DFT results

We ran r²SCAN+rVV10 on Tl<sub>2</sub>SmErSe<sub>4</sub> in P2/m (remark: 4f levels left out) and found that its calculated direct band gap is 1.44 eV, its calculated E<sub>g</sub> (with SOC) is 1.29 eV and its calculated smallest same-k valence-to-conduction gap with SOC is 1.39 eV. When SrAcAgS<sub>3</sub> in Cmcm is calculated with HSE06, the calculated direct band gap is 3.16 eV, the calculated E<sub>g</sub> (with SOC) is 2.92 eV and the calculated smallest same-k valence-to-conduction gap with SOC is 3.16 eV.